{"compound": "Ca2LaRuO6", "space_group": "Pc", "method": "r2SCAN", "quadrupole coupling size (Ru) [MHz]": 19.0, "highest NQR line (Ru) [MHz]": 5.41}
{"compound": "AlGaMg2", "space_group": "#123", "method": "r2SCAN", "quadrupole coupling size (Ga) [MHz]": 7.03, "highest NQR line (Ga) [MHz]": 3.51, "field gradient Vzz (Al) [×10²¹ V/m²]": -1.06, "field gradient's asymmetry (Al)": 0.00, "quadrupole coupling size (Al) [MHz]": 3.76, "highest NQR line (Al) [MHz]": 1.13}